DFT results

According to PET-OMat, by classical dynamics, Rb3CuO3 [Cmcm] (element: Rb, temperature: 600, vacancies: 2) (remark: an upper limit) has a log₁₀ D*(Rb) (value or upper bound, 600 K, 2% Rb vacancies, uMLIP MD) of -6.23 cm²/s and a log₁₀ of the MD-simulated 600 K Rb ionic conductivity σ (Rb vacancy fraction 2%, universal MLIP, may be an upper limit) of -1.50 S/cm.